Computed values

Q: What does r2SCAN give for Sc3B2Al3N8 (Pm)?
A: The mean separation ⟨d⟩ between boron and its 4 closest neighbors is 1.733 Å.